Computed values

HISS predicts that V_O–H complex near the a-Hf<sub>0.5</sub>Zr<sub>0.5</sub>O<sub>2</sub>/a-SiO<sub>2</sub> interface (depth in a-Hf<sub>0.5</sub>Zr<sub>0.5</sub>O<sub>2</sub> = 1.2 Å, relative to interface 1) (remark: one site in one model; a metastable level in HSE06; the passivant doesn't stay bonded at the defect; includes a wider rearrangement of the stack; the same calculation in HSE06 missed its lab check) has a +3/+2 CTL referenced to the VBM of amorphous Hf<sub>0.5</sub>Zr<sub>0.5</sub>O<sub>2</sub> of 5.16 eV.